Calculated properties

Task: estimate the DFT (PBE) result for a (10-10)-oriented surface of hexagonal InAlO₃ (P6₃/mmc) (8.5-Å-thick slab).
Answer: electron affinity 4.4 eV